Simulation summary

## Al2 Co1 Cu1 (space group Cmme, #67)
PET-OMat-S (machine-learned potential) results
Hill-averaged shear modulus GH: 75.21 GPa
Young's modulus E in the Hill approximation: 191.9 GPa
Poisson's ratio from the Hill-averaged bulk and shear moduli: 0.276
longitudinal sound velocity vl (polycrystalline): 6.446 km s⁻¹
transverse wave speed cT in a polycrystalline solid: 3.586 km s⁻¹
Debye characteristic temperature from elastic data: 512.0 K

## Pd5In (space group Cmmm)
PET-OMat-S (machine-learned potential) results
Hill-averaged shear modulus GH: 41.45 GPa
Young's modulus E in the Hill approximation: 113.7 GPa
Poisson's ratio from the Hill-averaged bulk and shear moduli: 0.372
longitudinal sound velocity vl (polycrystalline): 4.263 km s⁻¹
transverse wave speed cT in a polycrystalline solid: 1.927 km s⁻¹
Debye characteristic temperature from elastic data: 256.5 K